Calculated properties

crystal & space group & method & mean longitudinal polar phonon [meV] \\
\hline
cubic perovskite NdAlO3 & Pm-3m & r²SCAN & 65 \\
monoclinic Ba3B2S6 & C2/c, no. 15 & r²SCAN+rVV10 and r²SCAN & 27 \\
O3-NaScO2 & - & r²SCAN & 77 \\
rhombohedral LaAu3F12 & R-3c, no. 167 & r²SCAN & 37 \\
triclinic CsBi2Br7 & P-1, no. 2 & r²SCAN+rVV10 and r²SCAN & 17 \\
SrYCuTe3 & Cmcm & r²SCAN+rVV10 and r²SCAN & 19 \\
trigonal Pd3P2Se6S2 & P-3m1, no. 164 & r²SCAN+rVV10 and r²SCAN & 36 \\
rhombohedral Cu3TeS3Cl & R3m, no. 160 & r²SCAN & 20 \\
orthorhombic ZrGeTeSe3 & Cmc21, no. 36 & r²SCAN+rVV10 and r²SCAN & 23 \\
orthorhombic calcium metaniobate (CaNb2O6) & Pbcn, no. 60 & r²SCAN & 74 \\
monoclinic YCuSe2 & C2/m, no. 12 & r²SCAN & 27 \\
Ba3Sr3Bi2N2 & P63/mmc & r²SCAN+rVV10 and r²SCAN & 26 \\
CaP & P-6m2 & r²SCAN & 36 \\
SrSnOSe & Pnma & r²SCAN+rVV10 and r²SCAN & 25 \\
orthorhombic LaMg2NbN4 & Pmn21, no. 31 & r²SCAN & 68 \\
orthorhombic SrYCuTe2Se & Cmcm, no. 63 & r²SCAN+rVV10 and r²SCAN & 22 \\